Calculated properties

crystal & symmetry & theory & result & observed \\
\hline
delafossite GaCuO₂ & - & r²SCAN & density 6.302 g/cm³; mean distance to the nearest neighbour 1.884 Å; lattice constant a 2.966 Å; lattice constant c 17.15 Å; mean distance from the Ga site to its 6 nearest neighbours 1.987 Å & density = 6.034 g/cm³ (X-ray), a = 2.98, c = 17.1 Å (delafossite) \\
Pb₂AcNaSe₄ & I4/mmm, tetragonal & r2SCAN+rVV10 & theoretical band gap 1.1 eV & - \\